Calculated properties

WC predicts that K2Nb2O3Se3 (R3m) (remark: doubtful: it includes the strain energy of another functional's geometry) has an enthalpy of formation of -1.64 eV/atom. SevenNet-0 (machine-learned potential) gives ordered PbS₀.₅Se₀.₅ (P4/mmm, No. 123) an enthalpy of formation of -0.55 eV/atom. DFT (PBEsol) predicts that CrO₆SnSr₂ (Fm3̄m, No. 225) has an enthalpy of formation of -2.37 eV/atom. rev-vdW-DF2 predicts that GaGe2InTe5 (P3m1) has an enthalpy of formation of -0.15 eV/atom. DFT (PBE) predicts that ordered Mg₀.₅Zn₀.₅O (P3m1, No. 156) has an enthalpy of formation of -2.03 eV/atom. rev-vdW-DF2 predicts that AlPS4 (I222) has an enthalpy of formation of -0.68 eV/atom. DFT (PBE) gives ZrV3Si4 (Pm) an enthalpy of formation of -0.47 eV/atom. DFT (PBE) predicts that ordered Ba₀.₅Sr₀.₅Mg₂As₂ (P3̄m1, No. 164) has an enthalpy of formation of -0.96 eV/atom.